First-principles data

CH3NCCH2 adsorbed on Si-terminated MnP-type RhSi(011) (axes b < a < c) by r2SCAN+rVV10//rev-vdW-DF2 (remark: the same calculation in rev-vdW-DF2 missed its lab check on binding energies) => harmonic free energy of adsorption at 10 Pa and 200 °C -1.07 eV, harmonic free energy of adsorption at 10 Pa and 300 °C -0.77 eV, harmonic free energy of adsorption at 10 Pa and 400 °C -0.48 eV
Ti substituting for Mo adjacent to V_S in free-standing monolayer 2H-MoS$_{2}$ by rev-vdW-DF2 (remark: such values missed their lab check) => charge-state transition level (+/0) referenced to the VBM -0.19 eV, charge-state transition level (+/0) under the CBM 1.92 eV, (+1/0) charge transition level relative to the vacuum level -6.35 eV, charge-state transition level (0/−) referenced to the VBM 0.81 eV, charge-state transition level (0/−) under the CBM 0.92 eV, (0/-1) charge transition level relative to the vacuum level -5.35 eV
NiB in No. 63, (100) top surface, current along [001], single crystal with fully diffuse surfaces by r2SCAN + a Boltzmann size-effect model (remark: not checked against measurements; its bulk resistivity comes from a calculation that missed its lab check) => resistivity at 295 K for a film thickness of 5 nm 15.2 μΩ·cm, resistivity at 295 K for a film thickness of 10 nm 12.0 μΩ·cm, resistivity at 295 K for a film thickness of 20 nm 10.1 μΩ·cm
bare CoSi2(111), ending in a Si-Co-Si trilayer, F atom (bonded to Si of the surface; one of 2 alike) of reacted XeF2 (split into Xe (with no bond to the surface) and 2 × F (on Si)), coverage 0.91 per nm² by RPBE ΔSCF on r2SCAN+rVV10 geometries (remark: not checked against measurements; other products may be lower) => F 1s BE shift (after adding the work function of the surface without adsorbates, reference: F attached to Xe in XeF$_{2}$ vapor) -1.61 eV
H elimination from adsorbed cyclo[C(CHCH$_{3}$)CCCHCH] to adsorbed cyclo[C(CHCH$_{2}$)CCCHCH] plus adsorbed H on the Si-terminated NiSi$_{2}$(111) surface by RPBE//rev-vdW-DF2 => forward activation barrier from the adsorbed reactant 0.99 eV
interstitial H in non-crystalline InGaZnO$_{4}$, 168-atom sample no. 6 by HISS (remark: a learned potential made the glass; the activation energy is too high, to judge by measurements) => activation energy for long-range migration out of the deepest trap site, charge +1 1.38 eV
CH$_{2}$CHCHO* on Ni(111) by rev-vdW-DF2 => shortest adsorbate-to-substrate C–Ni bond distance 1.97 Å, shortest adsorbate-to-substrate O–Ni bond distance 2.00 Å, largest C-H bond length inside the adsorbate 1.10 Å, longest C-C bond length in the adsorbate 1.44 Å, C–O bond length in the adsorbate 1.35 Å
an isolated pair of neutral Mg and Co atoms, lowest electronic state found, head-on collision, by centre-of-mass energy by scalar-relativistic Hartree-Fock (remark: not checked against measurements) => r$_{min}$ at 3000 eV 0.2843 Å